Simulation summary

amorphous SiO2 with 4.1 OH per 100 Å² of surface, reaction Ru(tmm)(CO)3 → Ru(tmm)(CO)2* + CO (Ru(tmm)(CO)3 = tricarbonyl(trimethylenemethane)ruthenium) at a full inhibitor layer of (dimethylamino)dimethyl(octyl)silane (bound by SiMe2(nOct)(NMe2) + H* → SiC10H23* + C2H7N; 2.8 per nm²), less one molecule per cell,, 1.45 nm² cell, gas at 10 Pa by transition-state theory on rev-vdW-DF2//r²SCAN+rVV10 (remark: not checked against measurements; an unconfirmed saddle; one patch of a glass that a learned potential made; the reference layer relaxed to a lower form; the separated products may be too high; the slab has a lower form; with estimated vibrations) → common logarithm of the net per-site reaction rate in s⁻¹ at 150 °C, competition from other reactions ignored -17.5, common logarithm of the net per-site reaction rate in s⁻¹ at 250 °C, competition from other reactions ignored -14.5, common logarithm of the net per-site reaction rate in s⁻¹ at 350 °C, competition from other reactions ignored -12.4
bare Rh(111), reaction Ru(EtCp)2 → C14H17Ru* + H* (by C-H scission; Ru(EtCp)2 = bis(ethylcyclopentadienyl)ruthenium) at a full inhibitor layer of (dimethylamino)trimethylsilane (bound by SiMe3(NMe2) → SiC5H14N* + ½ H2; 2.0 per nm²), less one molecule per cell,, 0.99 nm² cell, gas at 10 Pa by transition-state theory on optB88-vdW//r²SCAN+rVV10 (remark: not checked against measurements; assumes that the H is carried off; crowded by its periodic images; its electronic state is in doubt; r2SCAN+rVV10's magnetism here may be an artefact; with estimated vibrations) → common logarithm of the net per-site reaction rate in s⁻¹ at 150 °C, competition from other reactions ignored 3.9, common logarithm of the net per-site reaction rate in s⁻¹ at 250 °C, competition from other reactions ignored 3.1, common logarithm of the net per-site reaction rate in s⁻¹ at 350 °C, competition from other reactions ignored 2.4
bare Cu(111), reaction Ru(PhEt)(Et-chd) → RuC8H12* + C8H10* (Ru(PhEt)(Et-chd) = (1-ethyl-1,4-cyclohexadiene)(ethylbenzene)ruthenium), 1.48 nm² cell, gas at 10 Pa by transition-state theory on rev-vdW-DF2//r²SCAN+rVV10 (remark: this method missed its lab check on sticking probabilities; a by-product's leaving isn't counted; a structure isn't fully relaxed; an approximate top, which may be no true saddle; the product can fall back, so it assumes a further step that takes 1 s; with estimated vibrations) → common logarithm of the net per-site reaction rate in s⁻¹ at 150 °C, competition from other reactions ignored -0.9, common logarithm of the net per-site reaction rate in s⁻¹ at 250 °C, competition from other reactions ignored -1.8, common logarithm of the net per-site reaction rate in s⁻¹ at 350 °C, competition from other reactions ignored -3.4, common logarithm of the net per-site reaction rate in s⁻¹ at 450 °C, competition from other reactions ignored -4.6
clean (110) surface of tungsten, reaction LaCp3 → C15H14La* + H* (by C-H scission; LaCp3 = tris(cyclopentadienyl)lanthanum) at a full inhibitor layer of aniline (bound by aniline → C6H6N* + ½ H2; 2.7 per nm²), 1.48 nm² cell, gas at 10 Pa by transition-state theory on r²SCAN+rVV10 (remark: not checked against measurements; an unconfirmed saddle; assumes that the H is carried off; the inhibitors move aside, over an unknown barrier; with estimated vibrations) → common logarithm of the net per-site reaction rate in s⁻¹ at 150 °C, competition from other reactions ignored -2.5, common logarithm of the net per-site reaction rate in s⁻¹ at 250 °C, competition from other reactions ignored -1.6, common logarithm of the net per-site reaction rate in s⁻¹ at 350 °C, competition from other reactions ignored -1.7
clean (110) surface of molybdenum, reaction [C3H4F3S]* + MoO2Cl2 → Cl* + [C3H4F3S]MoO2Cl* at a full inhibitor layer of CF3C2H4SH (bound by CF3C2H4SH → C3H4SF3* + ½ H2; 5.9 per nm²), less one molecule per cell,, 1.54 nm² cell, gas at 10 Pa by transition-state theory on optB88-vdW//r²SCAN+rVV10 (remark: not checked against measurements; from a constrained structure, not a true saddle; the reference layer relaxed to a lower form; the separated products may be too high; the top may be a constrained point on the way into the layer; with estimated vibrations) → common logarithm of the net per-site reaction rate in s⁻¹ at 250 °C, competition from other reactions ignored -8.7, common logarithm of the net per-site reaction rate in s⁻¹ at 400 °C, competition from other reactions ignored -6.9, common logarithm of the net per-site reaction rate in s⁻¹ at 550 °C, competition from other reactions ignored -5.7
TiN (100), bare, reaction Ru(acac)2(CO)2 → C12H13O6Ru* + H* (by C-H scission, with the H going to the surface's N; Ru(acac)2(CO)2 = bis(acetylacetonato)dicarbonylruthenium) at a full inhibitor layer of aniline (bound by aniline → C6H6N* + ½ H2; 4.5 per nm²), less one molecule per cell,, 1.78 nm² cell, gas at 10 Pa by transition-state theory on optB88-vdW//r²SCAN+rVV10 (remark: not checked against measurements; an unconfirmed saddle; the product can fall back, so it assumes a further step that takes 1 s; with estimated vibrations) → common logarithm of the net per-site reaction rate in s⁻¹ at 150 °C, competition from other reactions ignored -28.0, common logarithm of the net per-site reaction rate in s⁻¹ at 250 °C, competition from other reactions ignored -26.2, common logarithm of the net per-site reaction rate in s⁻¹ at 350 °C, competition from other reactions ignored -25.0
amorphous HfO2 with 6.7 OH per nm², reaction O-H* + HfCl4 → O-HfCl3* + HCl at a full inhibitor layer of aniline (bound by aniline + OH* → C6H6N* + H2O; 4.2 per nm²), less one molecule per cell,, 1.19 nm² cell, gas at 10 Pa by transition-state theory on optB88-vdW//r²SCAN+rVV10 (remark: not checked against measurements; from a constrained structure, not a true saddle; one patch of a glass that a learned potential made; the top may be a constrained point on the way into the layer; with estimated vibrations) → common logarithm of the net per-site reaction rate in s⁻¹ at 150 °C, competition from other reactions ignored 4.1, common logarithm of the net per-site reaction rate in s⁻¹ at 250 °C, competition from other reactions ignored 3.7, common logarithm of the net per-site reaction rate in s⁻¹ at 350 °C, competition from other reactions ignored 3.1
amorphous Al2O3 with 7.2 OH per 100 Å² of surface, reaction [C2H5O]* + Mo(NtBu)2(NMe2)2 → NMe2* + [C2H5O]Mo(NtBu)2(NMe2) (Mo(NtBu)2(NMe2)2 = bis(tert-butylimido)bis(dimethylamido)molybdenum) at a full inhibitor layer of ethanol (bound by EtOH + OH* → C2H5O* + H2O; 5.4 per nm²), less one molecule per cell,, 1.11 nm² cell, gas at 10 Pa by transition-state theory on optB88-vdW//r²SCAN+rVV10 (remark: not checked against measurements; crowded by its periodic images; from a constrained structure, not a true saddle; in the adsorbed product the ligand only bridges to the surface; one patch of a glass that a learned potential made; the constraint may raise the top; the slab has a lower form; with estimated vibrations) → common logarithm of the net per-site reaction rate in s⁻¹ at 150 °C, competition from other reactions ignored -12.6, common logarithm of the net per-site reaction rate in s⁻¹ at 250 °C, competition from other reactions ignored -11.2, common logarithm of the net per-site reaction rate in s⁻¹ at 350 °C, competition from other reactions ignored -10.3
clean (0001) surface of ruthenium, reaction Ru(acac)3 → Ru(acac)2* + acac* (Ru(acac)3 = tris(acetylacetonato)ruthenium) at a full inhibitor layer of (dimethylamino)trimethylsilane (bound by SiMe3(NMe2) → SiC5H14N* + ½ H2; 1.9 per nm²), 1.57 nm² cell, gas at 10 Pa by transition-state theory on r²SCAN+rVV10 (remark: not checked against measurements; from a constrained structure, not a true saddle; the final products' energy is unknown; the inhibitors move aside, over an unknown barrier; with estimated vibrations) → common logarithm of the net per-site reaction rate in s⁻¹ at 150 °C, competition from other reactions ignored -39.1, common logarithm of the net per-site reaction rate in s⁻¹ at 250 °C, competition from other reactions ignored -33.0, common logarithm of the net per-site reaction rate in s⁻¹ at 350 °C, competition from other reactions ignored -28.8
disordered RuO2 layer on Ru(0001), with 3.8 OH per nm² (a model of ruthenium's native oxide), carrying the product of O-H* + MoF6 → O-MoF5* + HF, reaction MoF5* + H2 → MoHF4* + HF, 1.57 nm² cell, gas at 10 Pa by transition-state theory on r²SCAN+rVV10 (remark: not checked against measurements; one patch of a glass that a learned potential made; the precursor's own reaction is doubtful; the product isn't quite the equation's) → common logarithm of the net per-site reaction rate in s⁻¹ at 150 °C, competition from other reactions ignored -13.5, common logarithm of the net per-site reaction rate in s⁻¹ at 250 °C, competition from other reactions ignored -10.5, common logarithm of the net per-site reaction rate in s⁻¹ at 350 °C, competition from other reactions ignored -8.4, common logarithm of the net per-site reaction rate in s⁻¹ at 450 °C, competition from other reactions ignored -6.9
amorphous InGaZnO4 with 6.9 OH per 100 Å² of surface, reaction HfCl4 → HfCl3* + Cl* at a full inhibitor layer of (dimethylamino)trimethylsilane (bound by SiMe3(NMe2) + H* → SiC3H9* + C2H7N; 3.4 per nm²), less one molecule per cell,, 1.16 nm² cell, gas at 10 Pa by transition-state theory on rev-vdW-DF2//r²SCAN+rVV10 (remark: not checked against measurements; from a constrained structure, not a true saddle; one patch of a glass that a learned potential made; the product can fall back, so it assumes a further step that takes 1 s; the slab has a lower form; the top may be a constrained point on the way into the layer; with estimated vibrations) → common logarithm of the net per-site reaction rate in s⁻¹ at 150 °C, competition from other reactions ignored 0.7
hydroxyl-covered hexagonal La2O3(0001) (OH coverage 10.0 nm⁻²), reaction MoO2Cl2 → MoO2Cl* + Cl*, 1.20 nm² cell, gas at 10 Pa by transition-state theory on HSE06-D3(BJ)//r²SCAN+rVV10 (remark: r2SCAN+rVV10 missed its lab check on sticking probabilities; a higher saddle may lie on the way; an unconfirmed saddle; includes a surface proton's move; other bonds change too; the product can fall back, so it assumes a further step that takes 1 s; the product is barely a minimum; the slab has a lower form; the surface has many forms, and lower ones may exist; with estimated vibrations) → common logarithm of the net per-site reaction rate in s⁻¹ at 150 °C, competition from other reactions ignored 0.0, common logarithm of the net per-site reaction rate in s⁻¹ at 250 °C, competition from other reactions ignored 0.0, common logarithm of the net per-site reaction rate in s⁻¹ at 350 °C, competition from other reactions ignored 0.1, common logarithm of the net per-site reaction rate in s⁻¹ at 450 °C, competition from other reactions ignored 0.1
germanium (100) surface, 2×1 dimer reconstruction, with one hydrogen atom on each dimer atom, reaction Ge-H* + SnCl4 → Ge-SnCl3* + HCl, 1.28 nm² cell, gas at 10 Pa by transition-state theory on HSE06-D3(BJ)//r²SCAN+rVV10 (remark: r2SCAN+rVV10 missed its lab check on sticking probabilities; an approximate top, which may be no true saddle) → common logarithm of the net per-site reaction rate in s⁻¹ at 150 °C, competition from other reactions ignored -5.7, common logarithm of the net per-site reaction rate in s⁻¹ at 250 °C, competition from other reactions ignored -4.5, common logarithm of the net per-site reaction rate in s⁻¹ at 350 °C, competition from other reactions ignored -3.6, common logarithm of the net per-site reaction rate in s⁻¹ at 450 °C, competition from other reactions ignored -2.9
clean (0001) surface of cobalt, reaction MoO2Cl2 → MoO2Cl* + Cl* at a full inhibitor layer of butylphosphonic acid (bound by BuPO3H2 → PC4H10O3* + ½ H2; 5.4 per nm²), 1.47 nm² cell, gas at 10 Pa by transition-state theory on r²SCAN+rVV10 (remark: not checked against measurements; from a constrained structure, not a true saddle; the inhibitors move aside, over an unknown barrier; the product can fall back, so it assumes a further step that takes 1 s; the top may be a constrained point on the way into the layer; with estimated vibrations) → common logarithm of the net per-site reaction rate in s⁻¹ at 250 °C, competition from other reactions ignored -26.7, common logarithm of the net per-site reaction rate in s⁻¹ at 400 °C, competition from other reactions ignored -23.8, common logarithm of the net per-site reaction rate in s⁻¹ at 550 °C, competition from other reactions ignored -21.8
rutile SnO2(110) terminated by 4.7 terminal and 4.7 bridging OH groups per nm², reaction O-H* + RuO4 → O-RuO3(OH)*, 1.29 nm² cell, gas at 10 Pa by transition-state theory on ωB97M-V//r²SCAN+rVV10 (remark: r2SCAN+rVV10 missed its lab check on sticking probabilities; includes a surface proton's move; its electronic state is in doubt; sensitive to the slab's thickness; the product can fall back, so it assumes a further step that takes 1 s; the product is barely a minimum) → common logarithm of the net per-site reaction rate in s⁻¹ at 150 °C, competition from other reactions ignored -22.9, common logarithm of the net per-site reaction rate in s⁻¹ at 250 °C, competition from other reactions ignored -21.0, common logarithm of the net per-site reaction rate in s⁻¹ at 350 °C, competition from other reactions ignored -19.7, common logarithm of the net per-site reaction rate in s⁻¹ at 450 °C, competition from other reactions ignored -18.7
amorphous MoO3 with 4.1 OH per nm² (a model of molybdenum's native oxide), carrying the product of Ru(dmbd)(CO)3 → Ru(dmbd)(CO)2* + CO, reaction Ru(dmbd)(CO)2* + H2 → RuH(CO)2(dmbd·H)*, 1.46 nm² cell, gas at 10 Pa by transition-state theory on r²SCAN+rVV10 (remark: not checked against measurements; from a constrained structure, not a true saddle; its electronic state is in doubt; one patch of a glass that a learned potential made; the precursor's own reaction is doubtful; the product can fall back, so it assumes a further step that takes 1 s; with estimated vibrations) → common logarithm of the net per-site reaction rate in s⁻¹ at 150 °C, competition from other reactions ignored -7.1, common logarithm of the net per-site reaction rate in s⁻¹ at 250 °C, competition from other reactions ignored -7.8, common logarithm of the net per-site reaction rate in s⁻¹ at 350 °C, competition from other reactions ignored -8.2, common logarithm of the net per-site reaction rate in s⁻¹ at 450 °C, competition from other reactions ignored -8.6
amorphous Si3N4 with 4.3×10¹⁴ cm⁻² NH2 and 4.3×10¹⁴ cm⁻² NH, reaction [C7H5O2]* + Hf(NMe2)4 → NMe2* + [C7H5O2]Hf(NMe2)3 (Hf(NMe2)4 = tetrakis(dimethylamido)hafnium) at a full inhibitor layer of benzoic acid (bound by PhCOOH + NH2* → C7H5O2* + NH3; 4.3 per nm²), 1.16 nm² cell, gas at 10 Pa by transition-state theory on optB88-vdW//r²SCAN+rVV10 (remark: not checked against measurements; from a constrained structure, not a true saddle; its edge-sharing tetrahedra may be unusually reactive; one patch of a glass that a learned potential made; the final products' energy is unknown; the slab has a lower form; with estimated vibrations) → common logarithm of the net per-site reaction rate in s⁻¹ at 150 °C, competition from other reactions ignored -114.9, common logarithm of the net per-site reaction rate in s⁻¹ at 250 °C, competition from other reactions ignored -94.2, common logarithm of the net per-site reaction rate in s⁻¹ at 350 °C, competition from other reactions ignored -80.1
Si0.5Ge0.5(100) with OH on each dimer's Si and H on its Ge, on alternate sides of the row, reaction Ge-H* + Ru(EtCp)2 → Ge-Ru(EtCp)* + EtCpH (Ru(EtCp)2 = bis(ethylcyclopentadienyl)ruthenium) at a full inhibitor layer of (dimethylamino)trimethylsilane (bound by SiMe3(NMe2) + H* → SiC3H9* + C2H7N; 3.3 per nm²), 1.22 nm² cell, gas at 10 Pa by transition-state theory on r²SCAN+rVV10 (remark: not checked against measurements; a structure isn't fully relaxed; from a constrained structure, not a true saddle; one random arrangement of the alloy; the final products' energy is unknown; with estimated vibrations) → common logarithm of the net per-site reaction rate in s⁻¹ at 150 °C, competition from other reactions ignored -74.4, common logarithm of the net per-site reaction rate in s⁻¹ at 250 °C, competition from other reactions ignored -60.3, common logarithm of the net per-site reaction rate in s⁻¹ at 350 °C, competition from other reactions ignored -50.8
amorphous TiO2 with 4.1 OH per nm², carrying the product of O-H* + Mo(PhEt)2 → O-Mo(PhEt)(PhEt·H)*, reaction Mo(PhEt)(PhEt·H)* + H2 → MoH(PhEt)* + PhEt·H2, 1.46 nm² cell, gas at 10 Pa by transition-state theory on HSE06-D3(BJ)//r²SCAN+rVV10 (remark: not checked against measurements; a lower path may exist; one patch of a glass that a learned potential made; other bonds change too; the precursor's own reaction is doubtful) → common logarithm of the net per-site reaction rate in s⁻¹ at 150 °C, competition from other reactions ignored -8.5, common logarithm of the net per-site reaction rate in s⁻¹ at 250 °C, competition from other reactions ignored -5.3, common logarithm of the net per-site reaction rate in s⁻¹ at 350 °C, competition from other reactions ignored -3.3, common logarithm of the net per-site reaction rate in s⁻¹ at 450 °C, competition from other reactions ignored -2.1
Cu2O(100) with 5.6×10¹⁴ cm⁻² bridging OH (copper native oxide model), reaction O-H* + HfCl4 → O-HfCl3* + HCl at a full inhibitor layer of 3-hexyne (bound by hexyne + H* → C6H11*; 2.8 per nm²), 1.43 nm² cell, gas at 10 Pa by transition-state theory on optB88-vdW//r²SCAN+rVV10 (remark: not checked against measurements; a higher saddle may lie on the way; an unconfirmed saddle; the rate leaves out the wait in a deeper state, so may be far too fast; with estimated vibrations) → common logarithm of the net per-site reaction rate in s⁻¹ at 150 °C, competition from other reactions ignored 2.6, common logarithm of the net per-site reaction rate in s⁻¹ at 250 °C, competition from other reactions ignored 1.9, common logarithm of the net per-site reaction rate in s⁻¹ at 350 °C, competition from other reactions ignored 1.4
wurtzite CoO(0001) with 5.7 bridging OH per nm² (a model of cobalt's native oxide), reaction O-H* + MoO2Cl2 → O-MoO2Cl* + HCl at a full inhibitor layer of 3-hexyne (bound by hexyne + H* → C6H11*; 2.8 per nm²), less one molecule per cell,, 1.40 nm² cell, gas at 10 Pa by transition-state theory on r²SCAN+rVV10 (remark: not checked against measurements; other bonds change too; with estimated vibrations) → common logarithm of the net per-site reaction rate in s⁻¹ at 250 °C, competition from other reactions ignored 4.2, common logarithm of the net per-site reaction rate in s⁻¹ at 400 °C, competition from other reactions ignored 4.2, common logarithm of the net per-site reaction rate in s⁻¹ at 550 °C, competition from other reactions ignored 4.1